Computed values

Compound, Case, Theory, Remark, Result
"F-covered Cu(100) at a coverage of 11.8 F atoms/nm², starting from the clean surface", "removal of one surface atom as Cu(g), 1.01 nm² surface cell", r2SCAN+rVV10, "not checked against measurements; a rebuilt layer, which a real surface needn't reach; an upper bound", "E_rem, lowest value among the sites found, any ligands sourced from the surface 4.34 eV"
"single Sn adatom on bare CoSi2(111), ending in a Si-Co-Si trilayer", prior to any reaction with the substrate, RPBE, the same calculation in r2SCAN+rVV10 missed its lab check, adsorption energy relative to the isolated gas-phase atom (positive = exothermic) 3.86 eV